First-principles data

crystal	case	functional	remark	result
pristine (100) facet of TiN	one impact of a neutral 35 eV Ar atom, impinging along the normal 0.1 Å from the top atom (N), path 0.10 Å from N at the top and 0.10 Å from Ti sunk 2.2 Å below the top, 0 K substrate	r2SCAN molecular dynamics	one trajectory, not a mean	kinetic energy of the remaining atoms at the end of the simulation (230 fs) 9.43 eV; ΔE_pot(t_end = 230 fs) 10.36 eV; energy transferred to the surrounding solid, modelled by damping, over the full 230 fs trajectory 7.89 eV
Si(100)-(2×1):H with one H per dimer Si atom	one impact of a neutral 25 eV Ne atom, normal incidence, impact parameter 1.92 Å to Si (1.2 Å below the top) and 0.14 Å to another Si (2.5 Å below the top), slab at 0 K	r2SCAN molecular dynamics	the slab is thin for this impact; one trajectory, not a mean	kinetic energy of the remaining atoms at the end of the simulation (285 fs) 3.88 eV; ΔE_pot(t_end = 285 fs) 13.03 eV; energy transferred to the surrounding solid, modelled by damping, over the full 285 fs trajectory 6.35 eV